Calculated properties

Mg2MoRh3 in P4/mmm; r²SCAN; ε2 at 3 eV excluding the intraband (Drude) term 14; ε2 at 5 eV excluding the intraband (Drude) term 7.2
Ca-Cu-Ag compound Ca4CuAg in C2/c; r²SCAN; ε2 at 0.5 eV excluding the intraband (Drude) term 87; ε2 at 0.75 eV excluding the intraband (Drude) term 47; ε2 at 1 eV excluding the intraband (Drude) term 27; ε2 at 1.25 eV excluding the intraband (Drude) term 17; ε2 at 1.5 eV excluding the intraband (Drude) term 12; ε2 at 2 eV excluding the intraband (Drude) term 5.8
SrCu3As2 in C2/m; r²SCAN; ε2 at 0.5 eV excluding the intraband (Drude) term 26; ε2 at 0.75 eV excluding the intraband (Drude) term 18; ε2 at 1 eV excluding the intraband (Drude) term 12; ε2 at 1.25 eV excluding the intraband (Drude) term 11; ε2 at 1.5 eV excluding the intraband (Drude) term 8.9; ε2 at 2 eV excluding the intraband (Drude) term 11
Ti2NbP (titanium niobium phosphide) in Cmcm; r²SCAN; ε2 at 0.5 eV excluding the intraband (Drude) term 84; ε2 at 0.75 eV excluding the intraband (Drude) term 63; ε2 at 1 eV excluding the intraband (Drude) term 46; ε2 at 1.25 eV excluding the intraband (Drude) term 32; ε2 at 1.5 eV excluding the intraband (Drude) term 26; ε2 at 2 eV excluding the intraband (Drude) term 21
Zr-Ta-Au compound Zr2TaAu in Pmmm; r²SCAN; ε2 at 3 eV excluding the intraband (Drude) term 12; ε2 at 5 eV excluding the intraband (Drude) term 11
CaPdGa2Si (calcium palladium gallium silicide) in Cmcm; r²SCAN; ε2 at 0.5 eV excluding the intraband (Drude) term 23; ε2 at 0.75 eV excluding the intraband (Drude) term 37; ε2 at 1 eV excluding the intraband (Drude) term 39; ε2 at 1.25 eV excluding the intraband (Drude) term 26; ε2 at 1.5 eV excluding the intraband (Drude) term 22; ε2 at 2 eV excluding the intraband (Drude) term 18
Sc4Hf3NbN8 (scandium hafnium niobium nitride) in R-3m; r²SCAN; ε2 at 0.5 eV excluding the intraband (Drude) term 26; ε2 at 0.75 eV excluding the intraband (Drude) term 41; ε2 at 1 eV excluding the intraband (Drude) term 31; ε2 at 1.25 eV excluding the intraband (Drude) term 13; ε2 at 1.5 eV excluding the intraband (Drude) term 6.4; ε2 at 2 eV excluding the intraband (Drude) term 2.0
Sc2Cu2P3 (scandium copper phosphide) in C2/m; r²SCAN; ε2 at 3 eV excluding the intraband (Drude) term 13; ε2 at 5 eV excluding the intraband (Drude) term 8.3